PET-MAD-S 1.6 (machine-learned potential) run on C11b WSi2, Mo substitutional on W (Mo_W), 1/9 substitution finished: substitution energy = -0.45 eV
SevenNet-l3i5 (machine-learned potential) run on beta-Li3PO4, N substitutional on O (N_O) (site 2 of 3), 1/16 substitution finished: substitution energy = 5.50 eV
PBEsol run on cubic Pd1 Te2 (space group Pa-3), Co substitutional on Pd (Co_Pd), 1/8 substitution finished: substitution energy = 0.38 eV
SevenNet-l3i5 (machine-learned potential) run on double perovskite Ba2AgO6I, Cl substitutional on I (Cl_I), 1/4 substitution finished: substitution energy = 5.87 eV